First-principles data

Within PET-OMAD-S (machine-learned potential), Cu2Au7Zn3 (P-62m) is found to have a bulk modulus K of 141 GPa.
Within PBEsol, Sr$_2$ScVO$_6$ (I4/m) is found to have a bulk modulus K of 167 GPa.
Within MACE-MPA-0 (machine-learned potential), RuNiGe$_2$ (P2$_1$) is found to have a bulk modulus K of 141 GPa.
Within PBEsol, MgPb2Br6 (P-31m) is found to have a bulk modulus K of 32 GPa.
Within r2SCAN, Sn$_2$S$_3$Se (R-3m) is found to have a bulk modulus K of 43 GPa.
Within PET-OMat-S+D3(BJ) (machine-learned potential), SnGeSb$_4$Te$_8$ (Cm) is found to have a bulk modulus K of 40 GPa.
Within PBEsol, LaTaO4 (Cmc21) is found to have a bulk modulus K of 133 GPa.
Within MEAM (force field), TiNiAl$_4$ (Amm2) is found to have a bulk modulus K of 127 GPa.
Within PET-OMat-S (machine-learned potential), Ir$_5$Co$_3$Al$_8$ (Amm2) is found to have a bulk modulus K of 206 GPa.
NbAsO$_5$ (P4/nmm) was studied in PBE, where its bulk modulus K equals 78 GPa.
BaPCl (Cc) was studied in PBEsol, where its bulk modulus K equals 34 GPa.
InGaSe2 (R3m) was studied in PBE+D3(BJ), where its bulk modulus K equals 29 GPa.